1. ordered Ga₀.₂Al₀.₈P [Imm2]: PET-OMAD-S+D3(BJ) (machine-learned potential) bulk elastic modulus 87 GPa
2. Ta3NbW4 [Pmmm]: PET-OMat-S (machine-learned potential) bulk elastic modulus 231 GPa
3. BaO₉Sn₂Sr₂Ti [P3̄m1]: rigid-ion Morse (force field) bulk elastic modulus 158 GPa
4. Sn2GeSeTe2 [P3m1]: DFT-PBEsol bulk elastic modulus 44 GPa
5. ordered Sn₀.₅Ge₀.₅O₂ [Pmmm]: BLYP bulk elastic modulus 144 GPa
6. Bi₂In₂Ni₃ [C2/m]: SevenNet-0 (machine-learned potential) bulk elastic modulus 84 GPa
7. MoTa₃ [Fm3̄m]: PET-MAD-S 1.6 (machine-learned potential) bulk elastic modulus 161 GPa
8. ordered In₀.₅Al₁.₅O₃ [R3]: DFT-PBE bulk elastic modulus 200 GPa
9. ordered Sr₀.₂₅Ca₀.₇₅Mg₂ [P3m1]: MACE-MPA-0 (machine-learned potential) bulk elastic modulus 29 GPa
10. AlGaN₄ScY [P2/m]: PET-OMAD-S (machine-learned potential) bulk elastic modulus 176 GPa
11. Al₃As₆Ga₅InSb₃ [P31m]: PET-OMAD-S (machine-learned potential) bulk elastic modulus 58 GPa
12. ordered AlP₀.₅Sb₀.₅ [P3m1]: PET-MAD-S 1.6 (machine-learned potential) bulk elastic modulus 63 GPa
13. Al₂RhRu [P4/mmm]: DFT-PBEsol bulk elastic modulus 217 GPa
14. Bi₄Ni₃ [C2/m]: SevenNet-l3i5 (machine-learned potential) bulk elastic modulus 81 GPa
15. ordered Hg₀.₇₅Zn₀.₂₅Se₀.₅Te₀.₅ [Pm]: Stillinger-Weber (force field) bulk elastic modulus 49 GPa
16. Sn3Si5 [P-43m]: PET-OMat-S (machine-learned potential) bulk elastic modulus 61 GPa
17. diamond cubic Si: rSCAN bulk elastic modulus 97 GPa [experimental value: bulk modulus = 98 GPa (isothermal)]
18. In4PAs3 [Amm2]: DFT (LDA) bulk elastic modulus 62 GPa
19. zinc blende CSn: DFT-PBEsol bulk elastic modulus 135 GPa
20. ordered Cs₂.₅Rb₀.₅OBr [I4/mmm]: MACE-MPA-0 (machine-learned potential) bulk elastic modulus 19 GPa
21. As₂Ni [Fm3̄m]: PET-OMat-S (machine-learned potential) bulk elastic modulus 120 GPa
22. ordered Sn₀.₂Si₀.₃Ge₀.₅ [C2]: GFN1-xTB (tight binding) bulk elastic modulus 74 GPa
23. ordered PtNiSi₀.₅Ge₁.₅ [I4mm]: PET-OMat-S (machine-learned potential) bulk elastic modulus 139 GPa
24. Si3Ge5 [P-43m]: DFT-PBEsol bulk elastic modulus 78 GPa
25. BCZr₂ [R3̄m]: AM05 bulk elastic modulus 200 GPa
26. ordered LiTa₀.₅Nb₀.₅O₃ [R3]: DFT-r2SCAN bulk elastic modulus 125 GPa
27. ordered Ge₁.₅Si₁.₅N₄ [C2]: MACE-MPA-0 (machine-learned potential) bulk elastic modulus 210 GPa
28. CuSSeV [Pmm2]: PET-OMat-S (machine-learned potential) bulk elastic modulus 71 GPa
29. NiPdSi₂ [P2₁/m]: DFT (LDA) bulk elastic modulus 188 GPa
30. Pb₃Si₃Sn₂ [Pm]: SevenNet-l3i5 (machine-learned potential) bulk elastic modulus 40 GPa
31. Au₃NbS₂Se₂ [Cmm2]: DFT-PBE bulk elastic modulus 33 GPa
32. FeMnNiPd [Ama2]: PET-OMat-S (machine-learned potential) bulk elastic modulus 150 GPa